Calculated properties

compound, space group, method, remark, ΔH_mix relative to GaAlAs2 (P3m1) and BAlAs2 (P3m1) [meV per atom]
Ga2BAl3As6, P31m, WC, doubtful: it includes the strain energy of another functional's geometry, -32.19